First-principles data

Compound & Symmetry & System & Theory & Remark & Result \\
\hline
a single Cu adatom on Ru(0001) with Pb in a quarter of its top layer & - & - & PBEsol & not checked against measurements; the added element's arrangement is assumed & hopping diffusion barrier E$_{hop}$ along the lowest-barrier direction 0.639 eV; exchange-mechanism migration barrier of the adatom at the surface 1.164 eV \\
clean tungsten (110) surface & - & reaction [C5H4N]* + Mo(CO)6 → [C5H4N]Mo(CO)5* + CO at a full inhibitor layer of pyridine (bound by pyridine → C5H4N* + ½ H2; 4.7 per nm²), supercell area of 1.48 nm² & r2SCAN+rVV10 & - & reacting Mo-N distance at the transition state 2.89 Å; reacting Mo-C distance at the transition state 2.83 Å \\
wurtzite AlN & - & O at an interstitial site (O$_{i}$), charge -2, atom: Al with 1 O at 1.79 Å and 4 N at 1.96 to 2.01 Å, 1.8 Å from the defect & r2SCAN & - & ground-state Bader charge of Al 2.42 e; defect-induced change in the Bader charge on aluminum 0.02 e \\
Ge monolayer on Si(001)-(2×1), bare except at the reaction site & - & reaction SiH2* → SiH* + H* (decomposition of an adsorbed fragment; the group's H moves to a surface Ge atom that is two bonds from its site) bridging the two atoms of one dimer (Ge and Ge), surface supercell of 2.36 nm² & RPBE//r2SCAN+rVV10 & not checked against measurements; the path was followed in a higher electronic state & energy of reaction 0.67 eV \\
alpha-Al$_{2}$O$_{3}$ & R$\bar{3}$c & Al vacancy defect complexed with a C-for-Al substitution (Vac$_{Al}$–C$_{Al}$), charge +2, spin 2, about C1 symmetry, nucleus: O with 4 Al at 1.86 to 2.06 Å, 2.41 Å from the atom with the most spin & HSE06 & the ground state is unsure & oxygen-17 hyperfine interaction tensor eigenvalue closest to zero 0.40 MHz; intermediate-magnitude principal value of the ¹⁷O hyperfine tensor 0.60 MHz; oxygen-17 hyperfine interaction tensor eigenvalue farthest from zero -21.1 MHz; core correction A$_{1c}$ to the ¹⁷O Fermi-contact hyperfine coupling 6.08 MHz \\
cubic Mo & Im$\bar{3}$m & freestanding 0.63-nm-thick (100)-oriented thin film, slab of 4 atomic layers, ordered H adlayer (10.1 atoms/nm²) on the top surface & r2SCAN & not checked against measurements; for the clean film: magnetic here, unlike the bulk, perhaps spuriously & E$_{ads}$ per H atom (vs. ½ H$_{2}$, negative = exothermic, ZPE excluded) -0.66 eV \\
4H-SiC & P63mc & Cl on C's site next to interstitial H, 4H polytype, charge 0, on the C site with 4 Si at 1.88 to 1.90 Å, atom: C with 4 Si at 1.83 to 1.91 Å, 3.1 Å from the defect & HSE06 ΔSCF on r2SCAN geometries & such values missed their lab check & C 1s core-level shift relative to the same site in the perfect crystal 0.42 eV; C 1s core-level shift with respect to the site-averaged pristine bulk value 0.39 eV \\
gas-phase reaction TiCp2Me2 + SiH4 → TiCp2HMe + SiH3Me & - & - & PBE0-D3(BJ) & not checked against measurements & one-step activation enthalpy at 298 K relative to the separated reactants 104.5 kJ/mol; activation entropy at 298 K and 1 bar for a single step, relative to separated reactants -171 J/(mol K) \\
a-Ga-Zn-O (Ga:Zn = 2:1) containing an H_i defect & - & sample #6 (168 atoms), Fermi level at the CBM, relative to ½H$_{2}$ & HSE06 (relaxed in HSE06) & a learned potential made the glass; not checked against measurements & formation energy of the most favorable site in the +1 charge state -0.22 eV; defect formation energy at the lowest-energy site (q = -1, only the hydride counted for q = -1) 0.43 eV \\
gas-phase reaction HF + Si(OCH3)(OSiH3)3 → Si(OH)(OSiH3)3 + CH3F & - & second reactant: a molecular model of a methoxy group; surface modeled: silica & transition-state theory with Eckart tunneling on ωB97M-V//ωB97X-D3(BJ) & not checked against measurements & common logarithm of the limiting high-pressure reaction probability per collision at 100 °C -40.2; common logarithm of the limiting high-pressure reaction probability per collision at 200 °C -32.6; common logarithm of the limiting high-pressure reaction probability per collision at 300 °C -27.7; common logarithm of the limiting high-pressure reaction probability per collision at 400 °C -24.2 \\
ZnInGaO4 & R3m & W on Ga's site, ordered model, charge +3, no free-carrier scattering, 1e20 defects/cm³, averaged over directions & HSE06 (partly with r2SCAN force constants) + T-matrix and Boltzmann transport & the same calculation in r2SCAN missed its lab check on dopants that give free carriers; the defect's scattering is probably a little low; the real, disordered material conducts heat much less well & lattice contribution to the thermal conductivity at 200 K 27.2 W/(m K); lattice contribution to the thermal conductivity at 400 K 13.5 W/(m K); lattice contribution to the thermal conductivity at 600 K 9.16 W/(m K) \\
Si(100)-(2×1), with one Cl on each dimer atom & - & surface Cl atom (bonded to Ga of the adsorbate; 2.6 Å above the adsorbate-free surface's top heavy atom) beside reacted GaMe3 (split into C2H6ClGa (with Cl from the slab, with no bond to the surface) and CH3 (on Si)), coverage 0.85 per nm² & HSE06 ΔSCF on r2SCAN+rVV10 geometries & its lab check passed, but had no case like this; other products may be lower & Cl 2p3/2 binding energy (referenced to the vacuum level of the adsorbate-free surface, calibrated to one measured line) 203.82 eV \\
non-crystalline Ta$_{2}$O$_{5}$ with 4.7 surface OH groups per square nanometer & - & reaction Ru(tmm)(CO)3 → Ru(tmm)(CO)2* + CO (Ru(tmm)(CO)3 = tricarbonyl(trimethylenemethane)ruthenium) at a full inhibitor layer of acetylacetone (enol) (bound by Hacac + OH* → C5H7O2* + H2O; 3.1 per nm²), supercell area of 1.27 nm² & r2SCAN+rVV10 & not checked against measurements; an unconfirmed saddle; one patch of a glass that a learned potential made; the slab has a lower form & transition-state energy relative to the separated reactants 1.31 eV; activation barrier relative to the adsorbed state 2.03 eV; ΔE$_{TS}$, inhibited minus uninhibited surface, each at its best site 0.62 eV \\
thermal ALD of CuAl2 on Al-terminated θ-CuAl2(001) from Cu(acac)2, then AlH(CH3)2 & - & doses: 10 Pa for 2 s then 100 Pa for 10 s, with 5 s purges, acac: acetylacetonate & a mean-field microkinetic model on r2SCAN+rVV10//rev-vdW-DF2 (worse than guessing on published processes) & this model missed its lab check; the precursor already loosens a ligand as it lands; the model has no sink for the precursor's carbon, so any that stays limits growth; saturation is unsure, as dense layers rebuild the surface; growth, off the film's composition, with solid Al2O3 favoured; the co-reactant alone keeps depositing its own metal & net Al GPC at 100 °C 15 atoms/nm²; net Cu GPC at 100 °C 2.8 atoms/nm² \\
aqueous conversion of [Co(C2H7O7P2)(H2O)4]⁺ (octahedral, quartet, ligand bound by 2 phosphoryl O, protonated at alcohol O and phosphoryl O ×3) to [Co(C2H7O7P2)(H2O)5]⁺ (octahedral, quartet, ligand bound by 1 phosphoryl O, protonated at alcohol O and phosphoryl O ×3) & - & balanced by liquid water; ligand, in any protonation state: 1-hydroxyethane-1,1-diphosphonate & ωB97M-V/SMD//B3LYP-D4 with no outer waters & not checked against measurements & standard Gibbs free energy change at 25 °C 4.9 kJ/mol \\
amorphous In-Zn-O with In:Zn = 1:5 & - & O atom (bonded to 1 In and 3 Zn at 2.03 to 2.21 Å), melt-quench model no. 2, without defects & HSE06 on r2SCAN geometries & such values missed their lab check; a learned potential made the glass & ¹⁷O C_Q -2.13 MHz \\
LiIrIn2 & Fm-3m & r2SCAN structure & HSE06 & - & ρ₀ × λ, isotropic constant electron mean free path 9.72 ×10⁻¹⁶ Ω m² \\
gas-phase reaction e + AsS$_{2}$ → AsS + S⁺ + 2e & - & - & r2SCAN-D4//ωB97X-D3(BJ) & not checked against measurements & thermochemical threshold at 0 K 13.29 eV \\
a single Cl adatom on bare TiN(100) & - & - & RPBE & the same calculation in r2SCAN+rVV10 missed its lab check on barriers; the program warned about an electronic state & hopping diffusion barrier E$_{hop}$ along the lowest-barrier direction 0.369 eV \\
slab of Pca2_1 HfO$_{2}$(111) in contact on both sides with the (111) surface of short-circuited rhodium electrodes & - & 6 cation layers, mismatch taken up by straining the fcc Rh, abrupt interfaces, no domain walls, P = 0 taken at cubic fluorite & HSE06 band edges on the r2SCAN+rVV10 line-up & this method missed its lab check & electron Schottky barrier height with polarization pointing away from the interface 2.76 eV; electron injection barrier at the electrode to which the polarization points 2.86 eV; hole Schottky barrier height with polarization pointing away from the interface 3.35 eV; hole injection barrier at the electrode to which the polarization points 3.25 eV \\
t-HfO$_{2}$ (001) slab in vacuum (P42/nmc, 8 cation layers) & - & indices for (a, b, c) = (3.6, 3.6, 5.2) Å, 2 H$_{2}$O(ads) per 25 Å² on each side & r2SCAN on r2SCAN+rVV10 geometries & not checked against measurements & bulk energy of the parent phase with respect to monoclinic P21/c bulk 147.5 meV per cation \\
tetragonal (P42/nmc) HfO2 with Sr on 3.12% of the cation sites and compensating vacancies on 1.56% of the O sites & - & stress-free, one quasi-random Hf31SrO63 cell & PBEsol & the same calculation in r2SCAN+rVV10 missed its lab check; the tetragonal cell is distorted, and is tetragonal only on average & ΔE relative to the polar Pca2_1 phase 39.4 meV per formula unit \\
MoSi$_{2}$(10$\bar{1}$1) surface reaction CHNH* → CNH* + H* (hexagonal crystal structure, Si-terminated slab) & - & - & rev-vdW-DF2 & this method missed its lab check & E$_{TS}$ − E$_{IS}$, with the adsorbed reactant as initial state 1.45 eV \\
a free-standing (112) film of 8 cation layers cut from tetragonal (P42/nmc) ZrO2 & - & indexed on a 3.6 × 3.6 × 5.2 Å cell, with 1 HF taken up on each face per 37 Å² cell & r2SCAN+rVV10 & not checked against measurements; it may have no barrier to the lower form; only metastable & average cation–F bond length for surface F coordinated to 1 cation 1.94 Å; average atoms-in-molecules (AIM) charge per surface F atom bonded to 1 cation -0.72 e; mean d(M–O_3c) at the surface 2.10 Å; average Bader charge on surface O atoms bonded to 3 cations -1.31 e; avg. M–OH bond length (surface OH, bound to 1 cation) 1.92 Å; mean net Bader charge of OH attached to 1 cation at the surface -0.59 e \\
wurtzite GaN & - & N vacancy defect (Vac$_{N}$), charge +2, spin 1/2, about C3v symmetry, nucleus: Ga with 3 N at 1.88 Å, 3.58 Å from the atom with the most spin & HSE06 & this charge is never the stable one; rough, as it's sensitive to the k-mesh; the isotropic part lacks core polarization & principal value of A(⁶⁹Ga) closest to zero 22.5 MHz; ⁶⁹Ga principal hyperfine coupling constant (second largest in magnitude) -31.7 MHz; ⁶⁹Ga A-tensor eigenvalue of largest magnitude -31.7 MHz \\
reaction RhCp(CO)2* → Rh(CO)2* + (Cp)* on Rh(111) precovered with 5.1 O per nm² & - & A = 1.57 nm² & harmonic transition-state theory on optB88-vdW//rev-vdW-DF2 & the same calculation in rev-vdW-DF2 missed its lab check on clean surfaces' barriers; a lower path may have been missed; DFT didn't follow the whole path; may be too fast, as any rise to the separated fragments isn't counted & log10 k$_{fwd}$ (s⁻¹) at 200 °C -0.8; log10 k$_{fwd}$ (s⁻¹) at 300 °C 1.7; log10 k$_{fwd}$ (s⁻¹) at 400 °C 3.5; log10(reaction probability per collision from the gas) at 300 °C, site blocking by the layer ignored 0.0 \\
O vacancy plus added NH near the interface between amorphous HfO$_{2}$ and the amorphous In$_{2}$O$_{3}$ beneath it & - & at a depth of 0.0 Å in amorphous HfO$_{2}$ from interface 1 & r2SCAN & one site in one model; the glass itself may hold the carrier; the passivant doesn't stay bonded at the defect; includes a wider rearrangement of the stack; its depth differs with its charge; the same calculation in HSE06 missed its lab check & +4/+3 CTL referenced to the VBM of amorphous In$_{2}$O$_{3}$ 0.44 eV; +3/0 CTL referenced to the VBM of amorphous In$_{2}$O$_{3}$ 0.87 eV \\
gaseous VCl3(SH) & - & name: trichloro(sulfanyl)vanadium & ωB97M-V//ωB97X-D3(BJ) & - & V 3d contribution to the hole orbital after ionisation without geometry relaxation 73 %; Cl 3p contribution to the hole orbital after ionisation without geometry relaxation 21 %; RMS radius of the orbital vacated by vertical ionization 1.4 Å \\
Ge cluster model Ge(GeH$_{3}$)$_{2}$(OH)-GeH$_{3}$ undergoing Ge-Ge oxidation by HO$_{2}$⁻ in water & - & 3 extra explicit waters, c(etchant) = 1 mol/L, oxidation in one step & PBE0-D3(BJ)/SMD//B3LYP-D4 & this method missed its lab check & ΔG(separated reactants → reactant complex) at 25 °C 0.2 kJ/mol; Gibbs energy of the transition state relative to the separated reactants (2 Ge-O bonds form, Ge-Ge breaks, O-O breaks and H transfer, 25 °C) 69.4 kJ/mol; relative Gibbs energy of the post-reaction complex (25 °C, separated reactants as zero) -336.1 kJ/mol \\
methylated amorphous SiO2 (a model of SiOCH), with 2.8 Si-CH3 and 1.4 OH per nm² & - & reaction Ru(chd)(CO)3 → Ru(chd)(CO)2* + CO (Ru(chd)(CO)3 = tricarbonyl(1,3-cyclohexadiene)ruthenium) at a full inhibitor layer of acetic acid (bound by AcOH + OH* → C2H3O2* + H2O; 0.7 per nm²), 1.45 nm² cell, gas at 10 Pa & transition-state theory on r2SCAN+rVV10 & not checked against measurements; an unconfirmed saddle; one patch of a glass that a learned potential made; the slab may have a lower form; with estimated vibrations & log10 of the net rate per site in s⁻¹ at 150 °C, for this reaction in the absence of competing ones -12.5; log10 of the net rate per site in s⁻¹ at 250 °C, for this reaction in the absence of competing ones -10.2; log10 of the net rate per site in s⁻¹ at 350 °C, for this reaction in the absence of competing ones -8.6 \\
flat, adsorbate-free fcc Al(111) surface & - & surface unit cell of area 111 Å² & r2SCAN & - & top interlayer relaxation Δd$_{12}$ (negative = contraction) 1.9 % \\
bare cubic TaN(100), distorted & - & C atom (bonded to 2 H, C and S) of intact adsorbed EtSH, coverage 0.65 per nm² & RPBE ΔSCF on r2SCAN+rVV10 geometries & not checked against measurements; the thin slab distorts; the surface is metastable, as it has a lower form; the slab is probably too thin, so it may be 0.4 eV off & core-level C 1s binding-energy shift (relative to C bonded to 2 H, C and S in gaseous EtSH, after adding the adsorbate-free surface's work function) -2.10 eV \\